First-principles data

compound; symmetry; theory; VRH shear modulus G [GPa]; polycrystalline Young's modulus (Hill) [GPa]; elastic constant C11 [GPa]; elastic constant C12 [GPa]; elastic constant C13 [GPa]; elastic constant C33 [GPa]
tetragonal Pd4 Zn5; I4/mmm, tetragonal; PET-OMat-S (machine-learned potential); 25.93; 72.41; 138.3; 102.2; 107.9; 136.8